amorphous In-Ga-Zn oxide (In:Ga:Zn = 2:1:1), O atom (neighbours In at 2.09 Å (which has 5 O), In at 2.16 Å (6 O), Zn at 2.33 Å (5 O), In at 2.38 Å (6 O); 2.59 Å from the defect) at interstitial H (charge -1; as H on metal; nearest metals Ga at 1.6 Å, Zn at 2.4 Å, In at 2.7 Å, In at 3.3 Å and In at 3.3 Å) / LAK on r2SCAN geometries (remark: such values missed their lab check; a learned potential made the glass; usually not the lowest form at this charge) / quadrupole coupling C_Q of ¹⁷O 3.39 MHz / field-gradient asymmetry η 0.58
amorphous InGaZnO4 of low density (4.75 g/cm³), O atom (of a hydroxyl; neighbours In at 2.24 Å (which has 6 O), In at 2.25 Å (6 O), In at 2.26 Å (5 O); H at 0.976 Å; 0.98 Å from the defect) at interstitial H (charge -1; as a hydroxyl; nearest metals In at 2.7 Å, In at 2.8 Å, In at 2.8 Å, Ga at 2.8 Å and Ga at 2.9 Å) / HSE06 on r2SCAN geometries (remark: such values missed their lab check; a learned potential made the glass; it may ionize in a larger cell; metals trap two of the electrons, and in HSE06 such forms are almost never as stable as charge +1; includes a lasting rearrangement of the glass) / quadrupole coupling C_Q of ¹⁷O -5.62 MHz / field-gradient asymmetry η 0.43
amorphous indium zinc oxide with an atomic In:Zn ratio of 5:1, O atom (bonded to 3 In; 2.97 Å from the defect) at an O vacancy holding one H (charge +1; as H on metal; the missing O was bonded to 3 In; nearest metals In at 2.1 Å, In at 2.3 Å, In at 2.5 Å, In at 3.1 Å and In at 3.2 Å) / LAK on r2SCAN geometries (remark: such values missed their lab check; a learned potential made the glass) / quadrupole coupling C_Q of ¹⁷O 3.89 MHz
In-Ga-Zn oxide (amorphous, 5:1:3 metal atomic ratio), O atom (bonded to 2 Ga and 1 Zn; 3.09 Å from the defect) at an O vacancy holding one H (charge -1; as H on metal; the missing O was bonded to 1 Ga and 2 Zn; nearest metals Zn at 2.0 Å, Zn at 2.0 Å, Ga at 2.1 Å, In at 2.6 Å and Ga at 3.3 Å) / HSE06 on r2SCAN geometries (remark: such values missed their lab check; a learned potential made the glass; metals trap two of the electrons, and in HSE06 such forms are almost never as stable as charge +1) / quadrupole coupling C_Q of ¹⁷O 6.01 MHz
amorphous indium gallium oxide with an atomic In:Ga ratio of 1:5, O atom (bonded to 3 Ga at 1.81 to 2.04 Å), quenched, defect-free, sample ID 2 / HSE06 on r2SCAN geometries (remark: such values missed their lab check; a learned potential made the glass) / quadrupole coupling C_Q of ¹⁷O 5.02 MHz
amorphous In-Ga-Zn oxide (In:Ga:Zn = 3:1:2), O atom (bonded to 2 In, 1 Ga and 1 Zn; 3.76 Å from the defect) at an O vacancy holding one H (charge +1; as H on metal; the missing O was bonded to 3 In and 1 Ga; nearest metals In at 2.0 Å, In at 2.2 Å, In at 2.3 Å, Ga at 2.8 Å and Zn at 3.2 Å) / LAK on r2SCAN geometries (remark: such values missed their lab check; a learned potential made the glass) / quadrupole coupling C_Q of ¹⁷O -0.95 MHz
In-Ga-Zn oxide (amorphous, 1:3:2 metal atomic ratio), O atom (bonded to 3 In and 1 Ga at 1.92 to 2.47 Å), quenched, defect-free, sample ID 1 / LAK on r2SCAN geometries (remark: such values missed their lab check; a learned potential made the glass) / quadrupole coupling C_Q of ¹⁷O 2.28 MHz
In-Ga-Zn oxide (amorphous, 2:3:1 metal atomic ratio), O atom (bonded to 1 In, 1 Ga and 1 Zn; 3.52 Å from the defect) at an O vacancy (charge 0; the missing O was bonded to 2 In, 1 Ga and 1 Zn; nearest metals Ga at 1.6 Å, In at 1.7 Å, Zn at 2.1 Å, In at 2.5 Å and In at 3.5 Å) / LAK on r2SCAN geometries (remark: such values missed their lab check; a learned potential made the glass) / quadrupole coupling C_Q of ¹⁷O 4.64 MHz
In-Ga-Zn oxide (amorphous, 2:1:2 metal atomic ratio), O atom (bonded to 1 In, 1 Ga and 2 Zn; 2.83 Å from the defect) at an O vacancy (charge +2; the missing O was bonded to 2 In, 1 Ga and 1 Zn; nearest metals Ga at 2.1 Å, Zn at 2.4 Å, In at 2.4 Å, In at 2.6 Å and Ga at 3.2 Å) / LAK on r2SCAN geometries (remark: such values missed their lab check; a learned potential made the glass) / quadrupole coupling C_Q of ¹⁷O 3.58 MHz
amorphous gallium zinc oxide with an atomic Ga:Zn ratio of 5:1, O atom (bonded to 3 Ga; 2.98 Å from the defect) at an O vacancy holding one H (charge -1; as H on metal; the missing O was bonded to 3 Ga; nearest metals Ga at 1.6 Å, Ga at 1.8 Å, Ga at 2.1 Å, Ga at 3.4 Å and Ga at 3.4 Å) / DFT (r2SCAN) (remark: such values missed their lab check; a learned potential made the glass; metals trap two of the electrons, and in HSE06 such forms are almost never as stable as charge +1) / quadrupole coupling C_Q of ¹⁷O 6.08 MHz / field-gradient asymmetry η 0.26
amorphous In-Zn oxide (In:Zn = 1:3), O atom (bonded to 1 In and 3 Zn; 3.28 Å from the defect) at an O vacancy (charge 0; the missing O was bonded to 2 In and 2 Zn; nearest metals Zn at 1.6 Å, In at 2.0 Å, Zn at 2.2 Å, In at 2.6 Å and Zn at 2.7 Å) / LAK on r2SCAN geometries (remark: such values missed their lab check; a learned potential made the glass; it may ionize in a larger cell; the sign means little, as η is near 1) / quadrupole coupling C_Q of ¹⁷O 2.19 MHz
amorphous Ga2O3, O atom (bonded to 3 Ga; 2.73 Å from the defect) at an O vacancy holding one H (charge -1; as H on metal; the missing O was bonded to 3 Ga; nearest metals Ga at 1.6 Å, Ga at 1.6 Å, Ga at 2.1 Å, Ga at 3.3 Å and Ga at 3.4 Å) / LAK on r2SCAN geometries (remark: such values missed their lab check; a learned potential made the glass; metals trap two of the electrons, and in HSE06 such forms are almost never as stable as charge +1) / quadrupole coupling C_Q of ¹⁷O 5.30 MHz
amorphous In-Ga-Zn oxide (In:Ga:Zn = 3:2:1), O atom (bonded to 2 In, 1 Ga and 1 Zn; 2.60 Å from the defect) at an O vacancy (charge +2; the missing O was bonded to 2 In and 2 Ga; nearest metals In at 2.2 Å, Ga at 2.2 Å, Ga at 2.3 Å, In at 2.4 Å and In at 3.0 Å) / DFT (r2SCAN) (remark: such values missed their lab check; a learned potential made the glass; includes a lasting rearrangement of the glass) / quadrupole coupling C_Q of ¹⁷O -2.11 MHz / field-gradient asymmetry η 0.20
In-Ga-Zn oxide (amorphous, 3:1:1 metal atomic ratio), O atom (bonded to 3 In and 1 Zn; 3.62 Å from the defect) at an O vacancy holding two H (charge +2; as one H on metal and a hydroxyl; the missing O was bonded to 2 In and 2 Zn; nearest metals In at 2.0 Å, Zn at 2.2 Å, In at 2.4 Å, Zn at 2.7 Å and Zn at 3.1 Å) / LAK on r2SCAN geometries (remark: such values missed their lab check; a learned potential made the glass) / quadrupole coupling C_Q of ¹⁷O -1.86 MHz
In-Ga-Zn oxide (amorphous, 1:2:1 metal atomic ratio), O atom (bonded to 1 In and 2 Ga; 2.73 Å from the defect) at an O vacancy holding one H (charge +1; as H on metal; the missing O was bonded to 1 In and 2 Ga; nearest metals Ga at 1.8 Å, In at 1.9 Å, Ga at 2.2 Å, Ga at 3.6 Å and Ga at 3.7 Å) / LAK on r2SCAN geometries (remark: such values missed their lab check; a learned potential made the glass; includes a lasting rearrangement of the glass) / quadrupole coupling C_Q of ¹⁷O 4.56 MHz
In-Ga-Zn oxide (amorphous, 1:1:4 metal atomic ratio), O atom (bonded to 1 In and 3 Zn; 2.91 Å from the defect) at interstitial H (charge +1; as a hydroxyl; nearest metals Ga at 2.5 Å, Zn at 2.5 Å, Zn at 2.5 Å, Zn at 2.6 Å and Zn at 2.9 Å) / LAK on r2SCAN geometries (remark: such values missed their lab check; a learned potential made the glass) / quadrupole coupling C_Q of ¹⁷O 1.50 MHz
amorphous indium gallium oxide with an atomic In:Ga ratio of 3:1, O atom (bonded to 3 In and 1 Ga at 1.98 to 2.18 Å), quenched, defect-free, sample ID 2 / r2SCAN with semicore states (remark: such values missed their lab check; a learned potential made the glass) / quadrupole coupling C_Q of ¹⁷O 1.41 MHz
In-Ga-Zn oxide (amorphous, 5:1:6 metal atomic ratio), O atom (bonded to 1 In, 1 Ga and 2 Zn; 3.15 Å from the defect) at interstitial H (charge -1; as a hydroxyl; nearest metals Zn at 2.4 Å, Zn at 2.5 Å, In at 2.5 Å, Zn at 2.5 Å and In at 2.9 Å) / DFT (r2SCAN) (remark: such values missed their lab check; a learned potential made the glass; metals trap two of the electrons, and in HSE06 such forms are almost never as stable as charge +1; includes a lasting rearrangement of the glass) / quadrupole coupling C_Q of ¹⁷O -2.30 MHz / field-gradient asymmetry η 0.89
amorphous gallium zinc oxide with an atomic Ga:Zn ratio of 1:2, O atom (bonded to 2 Ga and 1 Zn; 3.17 Å from the defect) at interstitial H (charge +1; as a hydroxyl; nearest metals Zn at 2.3 Å, Zn at 2.4 Å, Ga at 2.5 Å, Zn at 2.5 Å and Zn at 2.6 Å) / LAK on r2SCAN geometries (remark: such values missed their lab check; a learned potential made the glass) / quadrupole coupling C_Q of ¹⁷O 5.42 MHz
In-Ga-Zn oxide (amorphous, 1:1:2 metal atomic ratio), O atom (bonded to 1 Ga and 2 Zn at 1.81 to 2.05 Å), quenched, defect-free, sample ID 3 / HSE06 on r2SCAN geometries (remark: such values missed their lab check; a learned potential made the glass) / quadrupole coupling C_Q of ¹⁷O -3.49 MHz
amorphous In-Ga-Zn oxide (In:Ga:Zn = 1:3:6), O atom (bonded to 2 Ga and 1 Zn; 2.73 Å from the defect) at an O vacancy holding one H (charge +1; as H on metal; the missing O was bonded to 2 Ga and 2 Zn; nearest metals Ga at 1.8 Å, Ga at 2.3 Å, Zn at 2.3 Å, Zn at 2.5 Å and Zn at 3.2 Å) / DFT (r2SCAN) (remark: such values missed their lab check; a learned potential made the glass) / quadrupole coupling C_Q of ¹⁷O 4.74 MHz / field-gradient asymmetry η 0.34
In-Ga-Zn oxide (amorphous, 10:1:1 metal atomic ratio), O atom (bonded to 3 In; 2.85 Å from the defect) at an O vacancy holding one H (charge -1; as H on metal; the missing O was bonded to 3 In; nearest metals In at 2.1 Å, In at 2.1 Å, In at 3.1 Å, In at 3.6 Å and Ga at 3.7 Å) / LAK on r2SCAN geometries (remark: such values missed their lab check; a learned potential made the glass; it may ionize in a larger cell; metals trap two of the electrons, and in HSE06 such forms are almost never as stable as charge +1; includes a lasting rearrangement of the glass) / quadrupole coupling C_Q of ¹⁷O 5.11 MHz
amorphous gallium zinc oxide with an atomic Ga:Zn ratio of 1:5, O atom (bonded to 1 Ga and 3 Zn; 3.18 Å from the defect) at interstitial H (charge -1; as a hydroxyl; nearest metals Zn at 2.3 Å, Zn at 2.4 Å, Ga at 2.5 Å, Zn at 2.5 Å and Zn at 2.6 Å) / HSE06 on r2SCAN geometries (remark: such values missed their lab check; a learned potential made the glass; it may ionize in a larger cell; metals trap two of the electrons, and in HSE06 such forms are almost never as stable as charge +1; includes a lasting rearrangement of the glass) / quadrupole coupling C_Q of ¹⁷O -3.56 MHz
amorphous indium zinc oxide with an atomic In:Zn ratio of 1:2, O atom (bonded to 3 In and 1 Zn at 2.09 to 2.30 Å), quenched, defect-free, sample ID 2 / HSE06 on r2SCAN geometries (remark: such values missed their lab check; a learned potential made the glass) / quadrupole coupling C_Q of ¹⁷O -2.15 MHz
amorphous indium zinc oxide with an atomic In:Zn ratio of 1:5, O atom (bonded to 1 In and 3 Zn; 3.94 Å from the defect) at an O vacancy (charge 0; the missing O was bonded to 3 In; nearest metals In at 1.8 Å, In at 1.9 Å, In at 2.3 Å, Zn at 3.1 Å and Zn at 3.2 Å) / HSE06 on r2SCAN geometries (remark: such values missed their lab check; a learned potential made the glass) / quadrupole coupling C_Q of ¹⁷O -2.82 MHz
amorphous In-Zn oxide (In:Zn = 2:1), O atom (bonded to 3 In and 1 Zn; 1.97 Å from the defect) at an O vacancy (charge +2; the missing O was bonded to 3 In and 1 Zn; nearest metals Zn at 1.9 Å, In at 2.1 Å, In at 2.4 Å, In at 2.9 Å and In at 3.3 Å) / HSE06 on r2SCAN geometries (remark: such values missed their lab check; a learned potential made the glass; includes a lasting rearrangement of the glass) / quadrupole coupling C_Q of ¹⁷O -3.01 MHz